Calculations on a neutral Sn-on-Ca antisite in Ca3CoIn3Sn2 (P-62m) (27-atom cell) with HSEsol yield a density of states within about 0.4 eV of the Fermi level of 0.219 states/eV per atom.
With TM, we obtain for a substitutional Sn impurity at the Si site in Y4SiAsS2 (P2/m) (1 in 4) a density of states within about 0.4 eV of the Fermi level of 0.245 states/eV per atom.
Calculations on Ag3AuCu2Ga4 (Amm2) with DFT-LDA yield a density of states within about 0.4 eV of the Fermi level of 0.294 states/eV per atom.
Calculations on delta-vanadium mononitride with DFT (PBEsol) yield a density of states within about 0.4 eV of the Fermi level of 0.799 states/eV per atom.
With vdW-DF-C09, we obtain for Y5Bi4Sb (Immm) a density of states within about 0.4 eV of the Fermi level of 0.172 states/eV per atom.
With r²SCAN+rVV10, we obtain for ordered NbMo0.5W0.5S3Se (P1) a density of states within about 0.4 eV of the Fermi level of 0.415 states/eV per atom.
Calculations on Sn5SiGe6 (P1) with r2SCAN meta-GGA yield a density of states within about 0.4 eV of the Fermi level of 0.080 states/eV per atom.
Calculations on a substitutional Mg impurity at the In site (6-fold site) in Ni2AgIn (P-3m1) (1 in 9) with r2SCAN meta-GGA yield a density of states within about 0.4 eV of the Fermi level of 0.813 states/eV per atom.
Calculations on HfNb6AlC4 (P-6m2) with r²SCAN-L yield a density of states within about 0.4 eV of the Fermi level of 0.469 states/eV per atom.
With DFT (PBEsol), we obtain for TiCoNiZn (I-4m2) a density of states within about 0.4 eV of the Fermi level of 0.550 states/eV per atom.
With WC, we obtain for a substitutional vanadium impurity at the Al site in L21 NbRu2Al (1 in 8) a density of states within about 0.4 eV of the Fermi level of 0.263 states/eV per atom, a spin polarisation near the Fermi level of 21.77 %, a net spin moment of the cell of 1.2 μB and a largest spin moment on one atom of 0.858 μB.
Calculations on a neutral native As interstitial in La4BiAsSe2 (P2/m) (32-atom cell) with r2SCAN meta-GGA yield a density of states within about 0.4 eV of the Fermi level of 0.422 states/eV per atom.
Calculations on a substitutional Pb impurity at the In site (site 1 of 2) in Cu15In4 (P4/mmm) (25% Pb) with rVV10 yield a density of states within about 0.4 eV of the Fermi level of 0.318 states/eV per atom.
With r2SCAN meta-GGA, we obtain for a substitutional Cu impurity at the Zn site in ordered Mg0.6Zn0.4 (C2/m) (1 in 12) a density of states within about 0.4 eV of the Fermi level of 0.286 states/eV per atom.
Calculations on a neutral Y vacancy (next to 2 Cu and 5 Pd) in Y4Pd3Cu (Pmm2) (32-atom cell) with HSE06 hybrid DFT yield a density of states within about 0.4 eV of the Fermi level of 0.569 states/eV per atom.
Calculations on Nb2W2S5Se3 (Pm) with r²SCAN+D3(BJ)-ATM yield a density of states within about 0.4 eV of the Fermi level of 0.473 states/eV per atom.
Calculations on a neutral Y monovacancy (7-fold site) in Y4RuIr2 (R-3m) (28-atom cell) with DFT (PBEsol) yield a density of states within about 0.4 eV of the Fermi level of 0.625 states/eV per atom.
With DFT-LDA, we obtain for W substituting for Ir in Cr3Ir (Pm-3n) (1 in 8) a density of states within about 0.4 eV of the Fermi level of 1.325 states/eV per atom.
With DFT (PBEsol), we obtain for BaAgZn2 (R-3m) a density of states within about 0.4 eV of the Fermi level of 0.663 states/eV per atom.
With SG4, we obtain for Hf substituting for La (8-fold site) in La5CuBi3 (P63/mcm) (1 in 20) a density of states within about 0.4 eV of the Fermi level of 1.016 states/eV per atom.
With HISS, we obtain for a substitutional Sc impurity at the Nb site in Zr2Nb3Fe (R-3m) (8.33% Sc) a density of states within about 0.4 eV of the Fermi level of 0.616 states/eV per atom.
With mBEEF, we obtain for Y3Cu2Pd2Ga4 (Cm) a density of states within about 0.4 eV of the Fermi level of 0.566 states/eV per atom.
With r2SCAN meta-GGA, we obtain for Fe5Co3Ni2 (C2/m) a density of states within about 0.4 eV of the Fermi level of 0.665 states/eV per atom, a spin polarisation near the Fermi level of -59.67 % and a largest spin moment on one atom of 3.042 μB.
Calculations on a substitutional Sn impurity at the Cu site in CaCuO2 (P4/mmm) (12.5% Sn) with r2SCAN meta-GGA yield a density of states within about 0.4 eV of the Fermi level of 0.112 states/eV per atom.
Calculations on a substitutional C impurity at the N site (site 1 of 6) in Ga2B5N6P (R3m) (16.7% C) with HSE06 hybrid DFT yield a density of states within about 0.4 eV of the Fermi level of 0.085 states/eV per atom.
Calculations on a substitutional S impurity at the Se site (site 1 of 2) in Sc5SbSe4 (C2/m) (1 in 12) with r²SCAN+D3(BJ)+SOC yield a density of states within about 0.4 eV of the Fermi level of 0.548 states/eV per atom.
With DFT-LDA, we obtain for a substitutional Ge impurity at the Ga site in YCu3Ga2 (P6_3/mmc) (1 in 12) a density of states within about 0.4 eV of the Fermi level of 0.424 states/eV per atom.
With MS1, we obtain for TaTiV2Si2 (P4mm) a density of states within about 0.4 eV of the Fermi level of 0.450 states/eV per atom.
Calculations on V2Cu5Ni (P-4m2) with TM yield a density of states within about 0.4 eV of the Fermi level of 0.770 states/eV per atom.
Calculations on a substitutional Rh impurity at the Co site in Heusler FeCo2Ge (1 in 16) with rev-vdW-DF2 yield a density of states within about 0.4 eV of the Fermi level of 1.196 states/eV per atom, a spin polarisation near the Fermi level of -67.37 %, a net spin moment of the cell of 42.79 μB and a largest spin moment on one atom of 2.785 μB.
With HSE06 hybrid DFT, we obtain for a substitutional Ta impurity at the Hf site in HfRhPtAl (I-4m2) (1 in 8) a density of states within about 0.4 eV of the Fermi level of 0.294 states/eV per atom.
Calculations on AgIn3Sn2S8 (R3m) with HISS yield a density of states within about 0.4 eV of the Fermi level of 0.036 states/eV per atom.